DFT results

We ran DD-r2SCANH with spin-orbit coupling on ordered Ga$_{0.5}$Al$_{0.5}$N in Pna2$_{1}$ and found that its computed E$_{gap}$ is 5.20 eV. When the (10$\bar{1}$1) face of Zr$_{4}$AlC$_{3}$ in P6$_{3}$/mmc is calculated with r2SCAN, the surface energy is 2.10 J m⁻². When the (001) face of Cu$_{2}$MgO$_{3}$ in Pmmn is calculated with r2SCAN, the surface energy is 0.82 J m⁻². When Ni2MnGa in I4/mmm is calculated with r2SCAN, the theoretical density is 8.38 g/cc, the energy above the lowest-energy combination of other phases is -38 meV atom⁻¹, the cohesive energy per atom is 4.23 eV/atom and the density of states at the Fermi energy is 0.35 per eV per atom. Experimentally, Ni2MnGa (L2_1, Fm-3m) has a density of 8.14 g/cm³ (powder, X-ray density from cell with a = 5.823 A, X-ray diffraction).